We ran HSE06+D3(BJ) on Pt2Te2Se5S3 in P1 (remark: doubtful) and found that its calculated E_g is 0.3 eV. We ran PET-OMat-S (machine-learned potential) on the (100) surface of BaSn2Ge2 in I4/mmm (4.9 Å film) and found that its specific surface energy is 0.3 J/m². We ran optB88-vdW on the (10-10) surface of PdRhSe3 in R-3 (7.3 Å film) and found that its work function Φ is 5.2 eV. When a neutral Ge vacancy in Ti4Co7Ge6 in Im-3m (34-atom cell) is calculated with DFT (LDA), the density of states within about 0.4 eV of the Fermi energy is 0.700 states/eV per atom. When RbK5As2 in No. 156 is calculated with DFT (PBEsol), the ΔH_f is -0.3 eV per atom. When an As-on-Ge substitution (site 2 of 7) in SnGe6 in No. 44 (substitution level 1/24) is calculated with DFT (LDA), the density of states within about 0.4 eV of the Fermi energy is 0.159 states/eV per atom. We ran r2SCAN+rVV10 on TiPtAu in No. 129 and found that its density of states within about 0.2 eV of the Fermi energy is 0.390 states/eV per atom. We ran HISS on Be substituting for Ga in Cr2GaC MAX phase in P63/mmc (1 in 8) and found that its density of states within about 0.4 eV of the Fermi energy is 0.206 states/eV per atom.